{"formula": "missing O atom with H added, near the boundary of amorphous ZrO₂ on amorphous SiO₂", "case": "distance from interface 1 into the amorphous ZrO₂: 1.2 Å", "xc": "r2SCAN", "remark": "one site in one model; the passivant doesn't stay bonded at the defect; its depth differs with its charge; this method missed its lab check", "relaxed O-H bond length, charge +3 [angstrom]": 0.987, "harmonic O-H stretch wavenumber, charge state +3 [cm⁻¹]": 3280, "O-H stretch wavenumber with anharmonic correction, charge +3 [cm⁻¹]": 2952, "harmonic O-D stretch wavenumber at charge state +3 [cm⁻¹]": 2388, "anharmonic O-D LVM wavenumber, q = +3 [cm⁻¹]": 2217}